Simulation summary

The neutral Ta vacancy in TaW2Mo (Immm, no. 71) (relative to the pure elements, supercell of 36 atoms) was studied in GGA-PBEsol, where its defect formation energy equals 4.68 eV.

Within TASK, the (0 1 0) wurtzite-derived orthorhombic zinc tin nitride surface (Pna2_1, no. 33) (10.1-Å-thick slab) is found to have an ionization potential of 5.40 eV.

Within HSE, a film, in (010) orientation, of PtPd4Bi (with a thickness of about 8 Å, orientation given in the ordered crystal's own axes) is found to have a work function of 4.77 eV.

the (1 0 0) Ta2WMn surface (Pmma, no. 51) (8.9-Å-thick slab) was studied in r²SCAN+rVV10, where its work function equals 4.82 eV.

the (1 1 1) Ca6Mg2N surface (Fm-3m, no. 225) (5.9-Å-thick slab) was studied in HSEsol, where its density of states within about 0.2 eV of the Fermi level equals 0.866 states/eV per atom.

the (1 0 1) ZrCr2Al4 surface (I4/mmm, no. 139) (3.9-Å-thick slab) was studied in r²SCAN, where its surface energy equals 1.68 J/m².

LaRuNiGa2 (P4/nmm, no. 129) was studied in MACE-MPA-0 (machine-learned potential), where its volume equals 18.6 Å³ per atom.

Within r²SCAN, CaMg3B16 (Pm, no. 6) is found to have a hole mass (harmonic mean over directions) of 0.446 m_e and an energy of mixing from MgB4 and CaB4 in the Pnma structure of 16.34 meV/atom.